| Compound | System | Method | Remark | Desorption energy of the gas-phase product [eV] |
|---|---|---|---|---|
| H-covered Si(111) with one adatom bound to each topmost Si | etch step (*Si)2SiI2 → the surface without it + SiI2(g) (SiI2 leaving; once the site has reacted with 1 HI), cell area 1.15 nm² | HSE06-D3(BJ)//r2SCAN+rVV10 | r2SCAN+rVV10 missed its lab check on desorption; the product is barely a minimum | 0.91 |